{"compound": "(201) GdPd3As2 surface", "space_group": "C2/m", "method": "DFT (r2SCAN)", "specific surface energy [J/m2]": 1.05}